First-principles data

| Compound | Symmetry | Case | Functional | Result |
|---|---|---|---|---|
| CdSSeSn | R-3m, rhombohedral | 2/2 superlattice | DFT (PBEsol) | formation energy -0.46 eV per atom |
| AlB2InSb4 | P-4m2, tetragonal | 1/1 superlattice | DFT (PBEsol) | volume 24.4 Å³ per atom |